First-principles data

At the DFT (r2SCAN) level, Cu3Au3Ga in No. 176 shows a copper 3d density of states at the Fermi energy per eV per copper atom of 0.097, a gold 5d density of states at the Fermi energy per eV per gold atom of 0.081, a gallium 4s density of states at the Fermi energy per eV per gallium atom of 0.11 and a gallium 4p density of states at the Fermi energy per eV per gallium atom of 0.42. According to DFT (r2SCAN), Pd5Cu4Ga in No. 123 has a density of states at the Fermi level of 0.25 per eV per atom. At the DFT (r2SCAN) level, Sc6TcO12 in No. 148 shows an n-type DOS effective mass of 13 m₀, an effective density of states in the conduction band at room temperature of 1.1e+21 per cm³, an energy distance to the next-lowest conduction band with the same spin orientation of 0.00 eV, an effective hole mass of 34 m₀, a valence-band density-of-states effective mass of 21 m₀ and a NV (300 K) of 2.5e+21 per cm³. At the r2SCAN shifted to the HSE06 gap level, Rb2TlGaF6 in No. 225 shows a n∞ of 1.57, a clamped-ion dielectric permittivity ε(∞) of 2.46, a n(589 nm) of 1.59, an Abbe number of 42, a direct-transition absorption onset at α = 1 × 10⁴ cm⁻¹ of 6.15 eV and a calculated blueshift of the absorption onset from the bandgap of 0.46 eV. At the DFT (r2SCAN) level, Y2CuGe4 in No. 38 shows a free-carrier plasma energy without interband screening of 4.02 eV, a minimum principal-axis bare plasma energy ħω_p,min of 2.36 eV, an energy of the lowest plasmon mode of 15.31 eV, a −ε′/ε″ (633 nm) of 0.05, a solar absorptance of an opaque sample of 43 % and a visible transmittance T_vis at a film thickness of 10 nm of 22 %. At the DFT (r2SCAN) level, Zr2RuGe2 in No. 12 shows an absorption cross section per unit volume of a small sphere in water from 400 to 700 nm of 12 μm²/μm³ and an absorption cross section per unit volume of a small sphere in water from 700 to 1350 nm of 4.9 μm²/μm³. According to r2SCAN+rVV10 shifted to the HSE06 gap, CsTl2IF2 in P21/m has a n∞ of 2.01, a clamped-ion dielectric permittivity ε(∞) of 4.04, a n(589 nm) of 2.10, a long-wavelength birefringence of 0.105, a Δn at 589 nm of 0.137 and an Abbe number of 15. At the DFT (r2SCAN) level, HfZrTiNi3PdAs4 in Pm shows a ħω_p of 0.91 eV, an rms Fermi velocity ⟨v_F²⟩^(1/2) of 2.03 ×10⁵ m/s, a product of resistivity and mean free path of 133 ×10⁻¹⁶ Ω m², an ωp,min of 0.71 eV, a Drude plasma energy (maximum over directions) of 1.10 eV and a ρλ product along the best axis of 97.6 ×10⁻¹⁶ Ω m². At the DFT (r2SCAN) level, Sr2GdPaO6 in No. 225 shows a total magnetic moment per atom of 0.00 μB per atom. At the r2SCAN+rVV10 level, Sr3GeSe4 in No. 31 shows a shortest Ge–Se bond length of 2.55 Å and a shortest Sr–Se bond length of 3.09 Å. At the DFT (r2SCAN) level, TiMn5Co6 in Immm shows a shortest Mn–Co bond length of 2.47 Å and a shortest Ti–Co bond length of 2.49 Å. According to DFT (r2SCAN), KMo2SbO8 in No. 2 has an EFG Vzz (K) of -1.57 ×10²¹ V/m², an EFG asymmetry parameter η at the K site of 0.41, a magnitude of CQ(K) of 2.29 MHz, a highest nuclear quadrupole resonance frequency of potassium of 1.18 MHz, an EFG Vzz (Sb) of -31.6 ×10²¹ V/m² and an EFG asymmetry parameter η at the Sb site of 0.19.